DFT results

HfTiSn2O8 (Imm2) by rSCAN (remark: doubtful: it includes the strain energy of another functional's geometry) → HfTi3O8–HfSn3O8 mixing energy (Immm endmembers as reference) 23.96 meV atom⁻¹